We ran GGA-PBEsol on the band of the antisymmetric C-H stretch of CH2 bonded to C and O (the higher in wavenumber of 2 such; one mode per cell) at the reacting site after the step O-HfCl3* + glycol → O-HfCl2(OCH2CH2OH)* + HCl (earlier: HfCl4 binds at O-H and loses Cl as HCl) on low-cristobalite SiO2(101) (single-silanol coverage: 4.9 nm⁻²) (slab model with a cell area of 1.6 nm²) (remark: not checked against measurements; another conformer than in r2SCAN+rVV10; the product may have lower forms) and found that its infrared intensity (per cell, field normal to the surface) is 0.4 km/mol.